First-principles data

Formula & Space group & Theory & Remark & Net magnetic moment [μB/atom] \\
\hline
germanium monosulfide & #12 & r2SCAN+rVV10 & - & 0.0 \\
Ge$_6$W$_8$Mo$_3$As$_6$Te$_5$Se$_2$S$_{15}$ & #143 & r2SCAN+rVV10 & - & 0.0 \\
Si$_3$B$_4$O$_{12}$ & #219 & r2SCAN+rVV10 & - & 0.0 \\
Al$_7$InN$_8$ & #8 & HSE & - & 0.0 \\
MgNiSi & Pnma & r²SCAN & - & 0.0 \\
Ba6PtGeP & C2 & r²SCAN & the magnetic order is undecided & 0.1 \\
Y5Ir3 & P4/ncc & r²SCAN & - & 0.0 \\
Sn$_2$SbS$_2$I$_3$ & #36 & r2SCAN+rVV10 & - & 0.0 \\
AlLaBa$_3$GeO$_8$ & #11 & r²SCAN & - & 0.0 \\
MnSi$_3$P$_5$ & #1 & r²SCAN & - & 0.0 \\
SnPtLu & #216 & DFT-LDA & - & 0.0 \\
NiSc & #221 & r²SCAN & - & 0.0 \\
Cu$_4$Tl$_3$KO$_4$ & #5 & r2SCAN+U & - & 0.0 \\
Pt$_2$ZrHfGe$_2$ & #115 & r²SCAN & - & 0.0 \\
ZnBa$_2$TeO$_6$ & #225 & HSE & - & 0.0 \\
InBiSe$_2$ & #166 & r2SCAN+rVV10 & - & 0.0 \\